At the ωB97M-V//r²SCAN+rVV10 level, H2O adsorbed on a full inhibitor layer of butyl(dimethylamino)dimethylsilane (bound by SiMe2(nBu)(NMe2) + H* → SiC6H15* + C2H7N; 2.1 per nm²) on amorphous SiO2 with 4.1 OH per nm² (1.45 nm² cell) (remark: r2SCAN+rVV10 missed its lab check on layers' densities and losses; one patch of a glass that a learned potential made; the slab has a lower form) shows an adsorption energy of the intact molecule, negative when bound of -0.48 eV.